Computed values

| Compound | Symmetry | System | Theory | Remark | Result |
|---|---|---|---|---|---|
| H2 adsorbed on Rh(111) precovered with 2.5 Me-amd per nm² | - | 1.57 nm² cell, Me-amd: N,N'-dimethylacetamidinate | rev-vdW-DF2 | it may split as it lands | sum of net atomic Bader charges over the adsorbate -0.01 e; change in surface work function after adsorption -0.03 eV; highest adsorbate normal-mode frequency (harmonic approximation) 2208 1/cm |
| adsorbate-free Si(111)-2×2 with adatoms | - | reaction Si3H8(g) → Si2H5* + SiH3* (dissociative adsorption; Si2H5 goes to the Si adatom and SiH3 to the Si rest atom) at an adatom and the nearest rest atom (bare Si and bare Si), simulation cell of area 1.54 nm² | HSE06-D3(BJ)//r2SCAN+rVV10 | its k-points omit Γ, so the gap may be too wide | theoretical thin-slab band gap including surface states before the reaction 1.11 eV; pre-reaction HOMO level of the slab relative to E_vac -5.26 eV; pre-reaction slab LUMO (vs. vacuum) -4.15 eV; theoretical thin-slab Eg at the TS including surface states 1.08 eV; theoretical thin-slab Eg including surface states in the adsorbed-product state 1.00 eV |
| bare hexagonal La2O3(0001) | - | reaction La(acnac)2* + Hacnac(g) → La(acnac)3* + H* (on O) (acnac = 4-iminopent-2-en-2-olate) at a top La atom (originally bonded to 6 O), 1.20 nm² cell | RPBE//r2SCAN+rVV10 | not checked against measurements; a state may be metastable; crowded by its periodic images | reaction energy for uptake of the ligand 0.35 eV |
| gas-phase reaction of Ru(C₆H₆) with HF giving the oxidative-addition product RuH(C₆H₆)F | - | - | transition-state theory with Eckart tunneling on r2SCAN-D4//ωB97X-D3(BJ) (ωB97X-V for some structures) | the same calculation in ωB97M-V missed its lab check on rates; needs a change of spin, so may be far slower; may be far slower at low pressure; a path in another spin may be far faster | log₁₀ k∞ at 100 °C (triplet PES, k∞ in cm³ molec⁻¹ s⁻¹) -10.5; log₁₀ k∞ at 200 °C (triplet PES, k∞ in cm³ molec⁻¹ s⁻¹) -10.6; log₁₀ k∞ at 300 °C (triplet PES, k∞ in cm³ molec⁻¹ s⁻¹) -10.6; log₁₀ k∞ at 400 °C (triplet PES, k∞ in cm³ molec⁻¹ s⁻¹) -10.6 |
| amorphous In-Ga-O with In:Ga = 1:5 | - | Ga atom (bonded to 4 O; 3.75 Å from the defect) at an O vacancy (charge 0; the missing O was bonded to 3 Ga; nearest metals Ga at 1.5 Å, Ga at 2.0 Å, Ga at 2.1 Å, In at 3.5 Å and Ga at 3.7 Å) | r²SCAN | not checked against measurements; a learned potential made the glass; with the core hole its sign may differ | initial-state ΔBE(Ga 1s) vs. the Ga mean in the defect-free film 0.73 eV; initial-state Ga 1s core-level shift (CLS) from the same atom's binding energy in the pristine structure -0.12 eV |
| baddeleyite-type HfO₂ | - | magnesium–copper complex (Mg_{Hf}–Cuᵢ), net charge -1 e | r²SCAN | such values missed their lab check | initial-state contribution to the O 1s XPS binding-energy shift from the pristine crystal, averaged over 2 atoms 1.8 Å from the defect centre -0.38 eV; initial-state O 1s core-level binding energy shift relative to the pristine crystal for an atom 1.9 Å from the defect center -0.19 eV; initial-state O 1s core-level binding energy shift relative to the pristine crystal for an atom 2.5 Å from the defect center -0.75 eV; oxygen 1s initial-state core-level shift (CLS) in binding energy with respect to the pristine crystal, for the one atom with the lower value among 2 inequivalent types 2.8 Å from the center of the defect -0.65 eV; initial-state ΔEB(O 1s) w.r.t. perfect crystal (one atom at r = 2.8 Å from defect center, higher-valued of 2 site types at this r) -0.44 eV; initial-state O 1s core-level binding energy shift relative to the pristine crystal for an atom 3.0 Å from the defect center 0.32 eV |
| nitrided SiO2 on the polar faces of 4H-SiC | - | Si atom (bonded to 3 O at 1.61 to 1.63 Å and 1 Si at 2.36 Å; 1.2 Å from the defect's centre; 4.2 Å into the amorphous SiO2 from the interface at the C face (000-1) of 4H-SiC) at an O vacancy (charge 0; 3.4 Å into the amorphous SiO2 from the interface at the C face (000-1) of 4H-SiC) in a stack | PBEsol ΔSCF on HSE06 geometries | atoms' shifts narrowly missed their lab check; one small model of the interface; the frozen core made Si's shifts 12% too large in test molecules; includes this model's interface dipole | shift in the silicon 2p core-electron binding energy from its mean inside the pristine 4H-SiC 1.66 eV; initial-state term of the Si 2p XPS chemical shift, measured from the mean peak position within the 4H-SiC of the defect-free model 0.49 eV; core-hole relaxation contribution to the Si 2p chemical shift vs. the defect-free 4H-SiC interior average 1.17 eV |
| Ti(CH3)2Cp2 adsorbed on N/Ti-terminated TiN(100) | - | - | rev-vdW-DF2 | - | longest intra-adsorbate Ti-C bond length 2.42 angstrom; C–C bond distance in the adsorbate 1.42 angstrom |
| pristine Cu(111) | - | C atom (in C4H10AlO; bonded to 3 H and C; one of 2 alike) of the adsorbed product of the step AlMe2(OiPr) → AlMe(OiPr)* + Me*, at a coverage of 1.14/nm² | r2SCAN+rVV10 | the product may have lower forms | smallest bond length d(C–H) 1.09 angstrom; largest bonded C–H distance 1.10 angstrom; bonded C–C distance 1.51 angstrom; Δz above the uppermost heavy atom of the adsorbate-free surface 3.4 angstrom |
| IrO₂ | P4₂/mnm, no. 136 | B at a vacancy trap on the Ir sublattice, B coordinated by 3 O | r²SCAN | - | shortest boron-oxygen distance 1.39 angstrom; d(B–V_Ir) with the vacancy at the nearest ideal Ir site 0.99 angstrom |
| gas-phase reaction Ru(C2H5)Cp(CO)2 + Si(NH2)(OSiH3)3 → Ru(NHSi(OSiH3)3)Cp(CO)2 + C2H6 | - | second reactant: a molecular model of an amino group on oxide; surface modeled: silicon oxynitride | ωB97X-D3(BJ) | - | reaction entropy ΔSr (298 K, 1 bar) -59.7 J/(mol K); reaction zero-point energy change ΔE_ZPE -0.6 kJ mol⁻¹ |
| bilayer of GaSe-type GaInS2 (S-Ga-In-S from the bottom) on PtSe2 in AbC BccB stacking | - | stacking order: bottom → top, anions: uppercase, in-plane lattices: strained to match | rev-vdW-DF2 with spin-orbit coupling | not checked against measurements | VBM relative to the vacuum level above (at 0.24 of the way from Γ to K) -5.993 eV; contribution of layer 1 from the bottom to the valence band maximum 84 %; contribution of layer 2 from the bottom to the valence band maximum 16 %; CB minimum w.r.t. the vacuum above the top surface (k at 0.48 of Γ→M) -4.853 eV; wavefunction weight on layer 1 from the bottom at the conduction band edge Ec 94 %; wavefunction weight on layer 2 from the bottom at the conduction band edge Ec 6 % |
| perovskite (BaZrO₃)_8 cell with Zn occupying 1 and Ta occupying 2 of the Zr positions | - | minimum-energy configuration among those sampled, fully optimized, P4/m symmetry, a ≤ b ≤ c in pseudocubic notation | GGA-PBEsol | not checked against measurements | unit cell parameter a 4.132 angstrom; b lattice parameter 4.149 angstrom; unit-cell edge length c 4.149 angstrom; V_cell/Z 71.11 Å3; average bond angle at the anions bridging octahedra 175.5 deg |
| amorphous Ga-Zn-O with Ga:Zn = 1:2 | - | O atom (bonded to 1 Ga and 3 Zn at 1.83 to 2.26 Å), defect-free, melt-quenched sample 4 | r²SCAN | such values missed their lab check; a learned potential made the glass; the sign means little, as η is near 1 | electric quadrupole coupling constant C_Q of the O-17 nucleus 3.77 MHz; asymmetry parameter of the nuclear quadrupole interaction 0.90 |
| Co(CH₂CHCH₂)(CO)₃* → Co(CO)₃* + CH₂CHCH₂* on H-precovered, Si-terminated CoSi₂(111) (8.1 H/nm²) | - | A = 1.49 nm² | RPBE//rev-vdW-DF2 | the layer has a lower arrangement that the search missed; a lower path may have been missed; the reactant is unbound in this method, so this means little | activation barrier relative to the adsorbed reactant 0.36 eV |
| amorphous In-Zn-O with In:Zn = 5:1 | - | O atom (bonded to 4 In; 2.45 Å from the defect) at an O vacancy (charge +2; the missing O was bonded to 3 In and 1 Zn; nearest metals In at 2.2 Å, In at 2.3 Å, Zn at 2.7 Å, In at 2.7 Å and In at 3.4 Å) | HSE06 on r2SCAN geometries | such values missed their lab check; a learned potential made the glass | electric quadrupole coupling constant C_Q of the O-17 nucleus 2.88 MHz |